Calculated properties

HSE06 (relaxed in HSE06) gives H_i in a-InGaZnO4 (quench rate 3 K/ps) (mean of the values at the individual sites) (remark: a learned potential made the glass; not checked against measurements; the RPA puts such levels lower in energy; some of its traps are shallow in r2SCAN, and may ionise in a larger cell) a trap depth Ec − Et (−1/+1) of -0.74 eV and a (+1/-1) charge transition level below the conduction band minimum, after any downhill hop in each charge state of -0.73 eV.